Calculations on an O atom (bonded to 2 In and 1 Zn; 3.50 Å from the defect) at an O vacancy (charge +2; the missing O was bonded to 1 In, 2 Ga and 1 Zn; nearest metals Ga at 2.1 Å, In at 2.2 Å, Ga at 2.3 Å, Zn at 2.4 Å and Ga at 3.6 Å) in amorphous InGaZnO₄ generated with a cooling rate of 270 K/ps with r2SCAN meta-GGA (remark: not checked against measurements; a learned potential made the glass; without the cell's charged background, about 0.2 eV higher per unit of positive charge; with the core hole its sign may differ) yield an initial-state O 1s binding energy relative to the average for oxygen in the defect-free film of -0.35 eV and an initial-state O 1s core-level shift (CLS) from the same atom's binding energy in the pristine structure of 0.12 eV.